KBaBi2O6 [I-42m] was studied in r2SCAN+rVV10, where its net spin moment equals 0.00 μ_B/atom.
BaScO2(OH) [Pmc21] was studied in HSE06, where its calculated bandgap equals 4.85 eV.
cubic Na$_3$O$_3$Sb [I$\bar{4}$3m] was studied in r2SCAN, where its average effective mass of the heavier carrier equals 6.62 m_0 and its mean effective mass ratio max(m$_e$*, m$_h$*)/min(m$_e$*, m$_h$*) equals 1.07.
Within PBE, tetragonal CFeTi$_2$ [I4mm] is found to have an atomic volume of 12.0 Å^3/atom.
Within r2SCAN, tetragonal BaO$_5$SiSr$_2$ [I4/mcm] is found to have a formation energy of -3.22 eV per atom.
Pd3Be5 [P4/mmm] was studied in r2SCAN, where its formation energy equals -0.42 eV per atom.
monoclinic O$_3$RbTa [C2/m] was studied in r2SCAN, where its formation energy equals -2.85 eV per atom.
Within r2SCAN, orthorhombic N$_2$OTiZn$_2$ [Cmc2$_1$] is found to have a formation energy of -1.24 eV per atom.
Within r2SCAN, orthorhombic Ac$_2$CuRbSe$_3$Te [Cmcm] is found to have an electronic contribution to the dielectric constant of 5.75, a lowest optical phonon frequency at Γ of -5 cm⁻¹ and a maximum phonon frequency ω$_{max}$ at Γ (with NAC) of 209 cm⁻¹.
rhombohedral Hg$_2$O$_8$Pt$_3$ [R$\bar{3}$m] (temperature: 300) was studied in r2SCAN, where its lattice thermal conductivity along the most conductive direction at 300 K (BTE, r2SCAN) equals 11.73 W/m·K, its average lattice thermal conductivity κ$_L$ at 300 K without isotope scattering (Boltzmann transport equation, r2SCAN) equals 9.30 W/m·K, its r2SCAN BTE 4ph share of heat-carrying phonon scattering at T = 300 K equals 7 % and its Λ$_{50}$ at 300 K (phonon BTE, r2SCAN) equals 25.9 nm.
tetragonal InLiPo$_2$ [I$\bar{4}$2d] was studied in r2SCAN+rVV10, where its atomic volume equals 35.5 Å^3/atom.
NaBeTaO4 [Pnma] was studied in PBEsol, where its formation energy equals -2.56 eV per atom.
Within HSE06, Ag2SiP2 [Ibam] is found to have a calculated bandgap of 0.12 eV.
tetragonal Hf$_2$Ir$_2$MgOs [P4/mmm] was studied in r2SCAN, where its atomic volume equals 16.5 Å^3/atom.
Experiment gives PbS (Fm-3m) a cohesive energy of 574.2 kJ/mol (298.15 K, atomisation enthalpy at 298 K). Experiment gives PbS (galena, Fm-3m) a density of 7.6 g/cm³. Within r2SCAN, monoclinic PbS [C2/m] is found to have a density ρ of 6.98 g/cc, a formation energy ΔE$_{cp}$ relative to the most competing phases of 26 meV atom⁻¹ and a cohesive energy E$_c$ of 3.53 eV per atom.
monoclinic InSe$_2$Tl [C2/m] was studied in r2SCAN+rVV10, where its net spin moment equals 0.00 μ_B/atom.